Computed values

We ran PBEsol ΔSCF on HSE06 geometries on an O atom (bonded to 1 Al at 1.78 Å, 1 Ga at 1.87 Å and 1 In at 2.35 Å; bonded to the added Al; 3.9 Å into the amorphous InGa3Zn2O8 from the interface) at Al on Ga's site (charge 0; 2.1 Å into the amorphous InGa3Zn2O8 from the interface) in a stack of amorphous Al2O3 on amorphous InGa3Zn2O8 (remark: atoms' shifts narrowly missed their lab check; one small model of the interface) and found that its O 1s chemical shift relative to the same atom in the absence of the defect is -0.09 eV, its initial-state term of ΔEB(O 1s) relative to the same atom in the defect-free model is -0.32 eV and its final-state (screening) contribution to the O 1s binding energy shift relative to the same atom in the defect-free structure is 0.23 eV.
We ran RPBE on Nb diffusing along the (11-21)[1-100] STGB of hcp Ru (remark: the same calculation in r2SCAN missed its lab check) and found that its vacancy-mediated migration barrier of substitutional Nb on Ru sites along [1-100], as an Nb–vacancy pair is 1.45 eV and its vacancy-mediated migration barrier of substitutional Nb on Ru sites along [11-2-6], as an Nb–vacancy pair is 1.45 eV.